the reaction (CH3)3CNH2* → CH3C(CH2)(CH3)NH2* + H* on Ir(111) precovered with 1.9 (Cp) per nm², 1.61 nm² cell by RPBE//rev-vdW-DF2 (remark: the layer has a lower arrangement that the search missed) → E_a from the adsorbed reactant 1.21 eV
the reaction (CH3)2NNH2* → N(CH3)2* + NH2* on Ru(0001) precovered with 1.9 (MeCp) per nm², 1.59 nm² cell by rev-vdW-DF2 (remark: this method missed its lab check on clean surfaces' barriers) → E_a from the adsorbed reactant 0.32 eV
the reaction Cu(hfac)(vtms)* → Cu(vtms)* + hfac* on Al-terminated θ-CuAl2(001) precovered with 13.7 H per nm², 1.83 nm² cell, hfac: hexafluoroacetylacetonate, vtms: vinyltrimethylsilane, SiC5H12 by RPBE//rev-vdW-DF2 (remark: the surface itself rearranges; the layer rearranges into a higher form than its reference, and a lower one may exist; it may split as it lands; may include a further rebuilding of the surface; the top lies below the separated reactants or products) → E_a from the adsorbed reactant -0.02 eV
reaction cyclo[C(CHCH3)CHCHCHCH]* → cyclo[C(CHCH2)CHCHCHCH]* + H* on Al-terminated Ni2Al3(10-11) by rev-vdW-DF2 (remark: this method missed its lab check) → E_a from the adsorbed reactant 1.27 eV, saddle-point energy with respect to the gaseous reactant -1.59 eV